Calculated properties

r2SCAN+rVV10 predicts that GeTe (germanium(II) telluride) (R-3m) has a states at Fermi level with spin-orbit coupling of 0.04 per eV per atom.
r2SCAN predicts that ZnIrSr2 (Amm2) has a states at Fermi level with spin-orbit coupling of 0.48 per eV per atom.